| Crystal | Space group | Case | Theory | Remark | W_sep(with As) − W_sep(pure) per As atom for rigid cleavage [eV] | Critical stress σc for rigid cleavage, estimated at the r²SCAN peak-stress opening [GPa] | Relative change in maximum cleavage stress with respect to the pristine crystal, estimated at the separation where the r²SCAN traction peaks [%] |
|---|---|---|---|---|---|---|---|
| CoSi2 | No. 225 | cleavage fracture on a (111) plane decorated with As_Si substitutional defects, fluorite-type structure, 2.05 As per nm² or 1 per 4 primitive cells of the plane, neutral cell, cut between atomic planes 1.53 Å apart, with Si outermost on both sides | r2SCAN+rVV10 on r2SCAN geometries | not checked against measurements | -1.37 | 28.5 | -10.6 |